Computed values

At the MACE-MPA-0 (machine-learned potential) level, Al_Cd in cubic perovskite cesium cadmium fluoride (Pm-3m, cubic) (substituted fraction x = 1/7) shows a substitutional energy of -4.37 eV.

According to r2SCAN+D3(BJ)-ATM, W_Cu (4-fold site) in Cu4O3 (I4_1/amd, tetragonal) (substituted fraction x = 1/16) (remark: doubtful: it includes the strain energy of another functional's geometry) has a substitutional energy of -0.06 eV.

According to r2SCAN+D3(BJ), laitakarite (Bi4Se3) (R-3m) has a lattice parameter along the a axis of 4.272 Å and a c-axis length of 40.65 Å. Experiment gives it a = 4.27, c = 39.9 Å (single crystal).

At the r2SCAN+SOC level, Cd_Bi in Sc4GeCBi (P2_1/m, monoclinic) (substituted fraction x = 1/4) (remark: doubtful: it includes the strain energy of another functional's geometry) shows a substitutional energy of 1.11 eV.

At the HISS level, neutral V_Cr in Zr3Cr2N5 (C2/m, monoclinic) (periodic cell with 30 atoms) shows a net spin magnetization integrated over the cell of 11.29 μB and a largest on-site spin moment of 2.600 μB.

According to r2SCAN meta-GGA, the (001) surface of CsF2 (I4/mmm) (10.7 Å film) has an electron work function of 7.16 eV.

At the HSE06+D3(BJ) level, B_Ga in 2H-gallium(II) sulfide (substituted fraction x = 1/16) (remark: doubtful: it includes the strain energy of another functional's geometry) shows a substitutional energy of 1.57 eV.

At the r2SCAN meta-GGA level, CsNa2TaS4 (I-42m, tetragonal) shows a ΔE_f of -1.43 eV/atom.

At the vdW-DF2 level, neutral Al_Zn in TiCu4ZnAl2 (P4/mmm, tetragonal) (periodic cell with 32 atoms) shows a N(E) within ~0.4 eV of E_F of 0.398 states/eV per atom.

According to r2SCAN meta-GGA, the (010) surface of Y6BiSe5 (C2/m, monoclinic) (film 18.4 angstroms in thickness) has an average nearest-neighbor distance of 2.855 Å, a slab thickness d between the centres of the outermost atoms of 16.72 Å and a shortest interatomic distance of 2.760 Å.

According to r2SCAN+SOC, the (100) surface of Ru2O5 (C2/m) (7.7 Å film) has a surface energy γ of 0.80 J/m2.

At the r2SCAN meta-GGA level, neutral Ta_i in TaAl (P6_3/mmc, hexagonal) (36-atom supercell, Ta-rich conditions) (remark: doubtful) shows a formation enthalpy of 3.87 eV.

According to r2SCAN+D3(BJ)-ATM, Cd2HgSe2Te (Cm, monoclinic) has a ΔE_f of -0.51 eV/atom.

At the r2SCAN+D3(BJ)-ATM level, As_O in rhombohedral potassium niobate (R3m, rhombohedral) (substituted fraction x = 1/21) shows a net spin magnetization integrated over the cell of 1 μB and a largest on-site spin moment of 0.446 μB.

At the optB88-vdW level, neutral V_Ti (11-fold site) in Ti6AlAs2 (P31m, trigonal) (periodic cell with 27 atoms) (remark: doubtful: a label or description may not fit the structure that was computed) shows a N(E) within ~0.4 eV of E_F of 0.884 states/eV per atom.

At the HSE12s level, TiRu2Ni3Al4 (P4mm) shows a N(E) within ~0.2 eV of E_F of 0.299 states/eV per atom.

At the GGA-PBEsol level, Ba_K in KNaRu2O6 (C2/c, monoclinic) (substituted fraction x = 1/4) (remark: not the ground state) shows a largest on-site spin moment of 0.422 μB.

At the r2SCAN meta-GGA level, κ-Zr9Mo4O3 shows a ΔE_f of -1.18 eV/atom.

At the vdW-DF2 level, the (110) surface of Ru3Pt5 (P4/mmm) (9.6 Å film) shows an electron work function of 5.73 eV.

At the MS-PBEl level, V5Ru3 (Cmmm, orthorhombic) (remark: doubtful: it includes the strain energy of another functional's geometry) shows a ΔE_f of -0.38 eV/atom.

At the GGA-PBEsol level, neutral V_Ti (site 2 of 2) in Ti3Nb3Ir2 (Pmm2, orthorhombic) (periodic cell with 32 atoms) shows a N(E) within ~0.4 eV of E_F of 0.908 states/eV per atom.

According to r2SCAN+rVV10, the (010) surface of CdHg2S3 (Imm2, orthorhombic) (film 12.4 angstroms in thickness) has a surface energy γ of 0.37 J/m2.

At the r2SCAN-L level, Bi3SbS2Se2Te2 (Pm, monoclinic) (remark: doubtful: it includes the strain energy of another functional's geometry) shows an alloy formation enthalpy from the P21/m parent compounds Sb2SSeTe and Bi2SSeTe of 9.948 meV atom⁻¹.

At the rev-vdW-DF2 level, VWPd (P4/nmm, tetragonal) shows a N(E) within ~0.4 eV of E_F of 0.757 states/eV per atom.

At the GGA-PBEsol level, P_Te (site 1 of 2) in SrSn2Te3 (C2/m, monoclinic) (substituted fraction x = 1/15) shows a substitutional energy of 1.26 eV.

According to GGA-PBEsol, Ge substituting for In (site 2 of 3) in ZnIn3AsSe4 (P1) (1 in 12) has a substitutional energy of 1.34 eV.

According to HSE06 hybrid DFT, ScIn2N3 (Cc, monoclinic) has a theoretical largest energy gap near the Fermi level of 2.309 eV and a theoretical ε(lowest unoccupied) − ε(highest occupied) of 2.309 eV.

At the MS1 level, neutral V_Se (site 3 of 3) in La8Ge3Se5 (R-3m, rhombohedral) (vs. pure elements, 32 atoms/cell) (remark: doubtful: it includes the strain energy of another functional's geometry) shows a formation enthalpy of 4.72 eV.

At the r2SCAN meta-GGA level, Fe5Pt4Pd (P2/m) (remark: without LO-TO splitting) shows a highest Γ-point phonon frequency of 252 cm-1.

According to GGA-PBEsol, In4PAsSb2 (Amm2, orthorhombic) has a volume of 30.6 Å³ per atom.

According to r2SCAN meta-GGA, Se substituting for As in Sc4AsSb3 (Cmmm) (1 in 4) has a N(E) within ~0.4 eV of E_F of 0.190 states/eV per atom.

At the GGA-PBEsol level, the (001) surface of CrCoP (Pnma, orthorhombic) (film 13.1 angstroms in thickness) shows an average nearest-neighbor distance of 2.225 Å, a slab thickness d between the centres of the outermost atoms of 11.89 Å and a shortest interatomic distance of 2.148 Å.